Calculated properties

With HSE06, we obtain for a germanium dopant on an indium site in AlIn3Cd2O8 (R-3m) (site fraction 1/6) a calculated widest gap near the Fermi level of 2.215 eV and a calculated gap between filled and empty levels of 0.000 eV.
With r2SCAN+SOC, we obtain for a neutral missing chlorine atom in NbCs2ClI5 (I4mm) (36-atom host supercell) a density of states within about 0.4 eV of the Fermi level of 0.786 states/eV per atom.
With r2SCAN, we obtain for the (001) surface of Pd6Al5 (Immm) (6.4 Å film) a surface energy of 1.35 J/m2.
With r2SCAN+rVV10, we obtain for Sn2PbSe2Te (P3m1) (remark: doubtful: it includes the strain energy of another functional's geometry) an energy of formation of -0.46 eV/atom.
Calculations on the (010) surface plane of Sn2PbTe3 (Immm) (t_film = 12.7 Å) with SCAN yield an electron affinity of 3.58 eV.
With SevenNet-0+D3(BJ) (machine-learned potential), we obtain for Ca2HFBr2 (P-4m2) a shear modulus (Hill average) of 17.26 GPa, a Young's modulus (Hill average) of 43.40 GPa, an elastic constant C11 of 82.95 GPa, an elastic constant C12 of 25.59 GPa, an elastic constant C13 of 26.29 GPa and an elastic constant C33 of 22.10 GPa.
With HSE06, we obtain for the (110) surface plane of RhLaGe (I4_1md) (t_film = 7.6 Å) a calculated band gap of 0.00 eV.
Calculations on the (10-10) surface plane of SnCo3Ta2 (P6_3/mmc) (t_film = 8.6 Å) with r2SCAN+rVV10 yield a surface energy of 3.27 J/m2.
Calculations on PtIrBaO6 (P312) with SCAN yield a largest spin moment on one atom of 1.289 μB.
With HISS+SOC, we obtain for a film with its surfaces parallel to the (010) planes of scandium orthoaluminate (ScAlO3) (approximately 8 Å thick, indexed in the ordered unit cell, with Y on the outermost Sc sites) an electron affinity of 1.13 eV.
With AM05, we obtain for SnAuAgSrS4 (C2) a calculated band gap of 0.32 eV.
Calculations on In3Pd2Sc3 (P-62m) with HISS yield a density of states within about 0.4 eV of the Fermi level of 0.443 states/eV per atom.
Calculations on Ni5Pd3B4 (Cm) with HSEsol yield a calculated band gap of 0.00 eV.
With PBEsol, we obtain for a film with its surfaces parallel to the (101) planes of Ra2TeH2 (with a thickness of about 8 Å, orientation given in the ordered crystal's own axes) an electron affinity of 0.85 eV.
Calculations on Al2GaB2N5 (Imm2) with PBEsol yield a mean electron mass of 0.42 m_e.
Calculations on a silver dopant on a titanium site in antiferrodistortive strontium titanium trioxide (site fraction 1/8) with r2SCAN+rVV10 (remark: doubtful) yield a net spin moment of the cell of 0.111 μB and a largest spin moment on one atom of 0.044 μB.
With r2SCAN+D4+SOC, we obtain for an ultrathin sheet of AlAsSiS (P3m1) (3 monolayers) a mean electron mass of 0.69 m_e.
With PBEsol, we obtain for the (001) surface plane of PdIrHf2 (C2/m) (t_film = 19.9 Å) a work function of 4.42 eV.
With PBEsol, we obtain for the (110) surface plane of AlCoIrMn (F-43m) (t_film = 10.3 Å) a surface energy of 2.54 J/m2.
With optB88-vdW, we obtain for a neutral missing silver atom (next to 2 Ag, 5 Al and 5 Zn) in Al4Zn4Ag3 (P-1) (33-atom cell, chemical potentials of the pure elements) (remark: doubtful: it includes the strain energy of another functional's geometry) a defect formation energy of 0.11 eV.
Calculations on Tl2ReBr6 (C2/m) with rVV10 (remark: not the ground state) yield a largest spin moment on one atom of 2.049 μB.
With r2SCAN+SOC, we obtain for the (311) surface of WRh3 (Pm-3m) (10.4 Å film) (remark: doubtful: it includes the strain energy of another functional's geometry) a surface energy of 2.86 J/m2.
Calculations on a neutral missing copper atom in Cu2Pt3Ca (P6/mmm) (36-atom host supercell) with r2SCAN yield a mean outward shift of the defect site's first shell of neighbours of -0.033 Å and a largest shift of a host atom of 0.146 Å.
With GAM, we obtain for a phosphorus dopant on an oxygen site in tetragonal palladous oxide (site fraction 1/16) a substitution energy of 0.47 eV.